First-principles data

Formula  Space group  System  Theory  Remark  Marcus capture barrier (electron capture at charge -1) [eV]
monoclinic hafnium oxide  No. 14  Cr_Hf, total magnetization (μB): 3 for q = -1, 4 for q = -2  DD-r²SCAN  one vibration describes it poorly; such barriers missed their lab check, and real ones can be far lower  0.01